MgPbF6 (R-3); DD-RSH-CAM (remark: doubtful); theoretical widest gap near the Fermi level: 9.314 eV
Ca3Mg4Ge4 (C2/m), substitutional Al on the Ge site (6-fold site), 1 of 12 replaced; r2SCAN; density of states within about 0.4 eV of the Fermi level: 0.182 states/eV per atom
LaAuSi (P6_3/mmc); optPBE-vdW; density of states within about 0.4 eV of the Fermi level: 0.568 states/eV per atom
Sc4TiIn5(110) surface (P4/mmm), slab thickness = 4.4 Å; LDA; net magnetic moment: 0.12 μB/atom